Compound  Functional  Remark  Mean Born charge (Al) [e]  Mean Born charge (Mg) [e]  Mean Born charge (N) [e]  Mean Born charge (O) [e]
a-AlMgOxNy (Al:Mg = 53:47, O:N = 91:9)  r²SCAN+rVV10  a learned potential made the glass  2.55  1.97  -2.13  -1.86